Calculated properties

Crystal, Case, Method, Remark, "O binding energy at fixed charge state q = -1 (free-atom reference, positive = bound) [eV]", "E_bind (isolated O atom reference, E_F = E_VBM(Ge), > 0 if bound) [eV]", Oxygen binding energy referenced to the free atom for a Fermi level in the middle of the germanium band gap (positive when bound) [eV], "E_b vs. free O atom (E_F = E_C of Ge, positive if bound) [eV]"
a Ge dangling bond (backed by three Ge) with added O near the interface of GeO2 on Ge(001), 1.4 Å into the Ge from interface 2, HISS, "one site in one model; the site was built around H, so may be tight; a lower structure may be missing; the passivant also bonds to other atoms; not checked against measurements", 4.61, 4.25, 4.61, 4.61